| formula | case | theory | remark | result |
|---|---|---|---|---|
| isolated system of one neutral phosphorus atom and one neutral chromium atom | lowest electronic state found | scalar-relativistic r2SCAN | - | energy gap between the two lowest electronic configurations found at 1 Å 0.20 eV; energy gap between the two lowest electronic configurations found at 1.1 Å 0.04 eV; energy gap between the two lowest electronic configurations found at 1.2 Å 0.01 eV; energy gap between the two lowest electronic configurations found at 1.3 Å 0.24 eV; energy gap between the two lowest electronic configurations found at 1.4 Å 0.86 eV |
| Ru ad-cluster of 5 atoms on Rh(111) | unreacted with the surface | RPBE | the same calculation in r2SCAN+rVV10 missed its lab check | energy of the heaped or upright form less the flat-lying form 0.18 eV |
| Ni substituting for Mo in free-standing monolayer 2H-MoTe2 | - | dielectric-dependent range-separated hybrid r2SCAN | the defect holds the carrier little better than the perfect sheet does; such values missed their lab check | charge-state transition level (2-/1-) referenced to the VBM 1.92 eV; charge-state transition level (2-/1-) under the CBM -0.02 eV; charge-state transition energy E(-1/-2) on the absolute vacuum scale -3.48 eV |
| gaseous MoH4 | name: molybdenum tetrahydride | r2SCAN-D4//ωB97X-D3(BJ) | not checked against measurements | vertical ionization energy 9.52 eV; adiabatic ionization energy (rearranged cation) 8.09 eV; vertical first electron affinity 0.60 eV; adiabatic EA 1.15 eV; anion VDE 1.59 eV |
| amorphous In-Ga-Zn-O (In:Ga:Zn = 3:2:1) | O atom (of a hydroxyl; neighbours Ga at 1.88 Å (which has 5 O), In at 2.42 Å (5 O); H at 0.972 Å; 0.97 Å from the defect) at interstitial H (charge -1; as a hydroxyl; nearest metals Ga at 2.4 Å, In at 2.8 Å, In at 2.9 Å, In at 3.1 Å and Ga at 3.1 Å) | HSE06 on r2SCAN geometries | such values missed their lab check; a learned potential made the glass; metals trap two of the electrons, and in HSE06 such forms are almost never as stable as charge +1; includes a lasting rearrangement of the glass | ¹⁷O quadrupole coupling constant (C_Q) -6.44 MHz; electric-field-gradient (EFG) asymmetry η 0.81 |
| one Sb atom on free-standing monolayer 1H-MoS2 with one S vacancy in the upper face | where it lands from above | r2SCAN+rVV10 | this method missed its lab check | out-of-plane position relative to the sheet centre plane 2.07 Å |
| SiIN(CH3)2 adspecies on the Si termination of tetragonal MoSi2(112) | - | RPBE//rev-vdW-DF2 | the same calculation in rev-vdW-DF2 missed its lab check; some starts fell apart, so it may be short-lived | ΔE_form against gas-phase CH4, NH3, SiH4, HI and H2 1.13 eV |
| bare (-111) surface of monoclinic ZrO2 | C atom (bonded to 3 H and C) of intact adsorbed acetic acid, coverage 0.75 per nm² | PBEsol ΔSCF on r2SCAN+rVV10 geometries | not checked against measurements; at best metastable, as a reacted form is lower | C 1s binding energy shift relative to C bonded to 3 H and C in gas-phase AcOH -1.34 eV |